Simulation summary

| Compound | Symmetry | Case | Functional | Remark | Effective mass of electrons [m_e] |
|---|---|---|---|---|---|
| ordered In0.5Al0.5ScO3 | R3 | under biaxial strain of +1.5% in the (0001) plane, other dimensions fixed | LDA | - | 0.47 |
| Cd1 O6 Sn5 | Cm | - | r2SCAN+rVV10 | - | 0.41 |
| Ge1 N4 Si2 | Pm | uniaxial [001] strain of +0.8% | PBEsol | - | 0.42 |
| Al1 O3 Sc1 | R3 | R3 site ordering, fraction of unlike pairs = 62% | PBE | - | 3.44 |
| AgGaSSe | C2 | C2 order | PBE | - | 0.08 |
| Ba2 Hf3 O9 Sr1 | P4/mmm | - | PBE | - | 0.48 |
| Ge1 O8 Si2 Zr1 | Pm | - | PBEsol | - | 0.62 |
| Mg3Zn5S8 | Pm | - | r2SCAN | - | 0.23 |
| Al1 La1 O6 Sc1 Y1 | R3 | under biaxial strain of +2.4% in the (10-10) plane, other dimensions fixed | PBE | doubtful | 4.42 |
| N2 Sn1 Ti1 | Ima2 | - | PBEsol | - | 0.50 |
| Al2 La1 O6 Y1 | I-42m | uniaxial [001] strain of -1.5% | PBEsol | - | 0.63 |
| C1 N8 Si5 | I-4 | uniaxial [001] strain of -1% | PBEsol | - | 0.55 |
| Cd1 Se3 Zn2 | P3m1 | +1.5% strain along [11-20], no Poisson relaxation | r2SCAN | - | 0.11 |
| Al1 O6 Sc3 | R3 | - | PBE | doubtful | 2.63 |
| Bi1 Ga2 In1 O6 | R-3 | R-3 site ordering, fraction of unlike pairs = 100% | LDA | - | 0.77 |
| ordered GaP0.5As0.5 | Pmn21 | (001)-plane biaxial strain: +2% | PBEsol+D3 | - | 0.06 |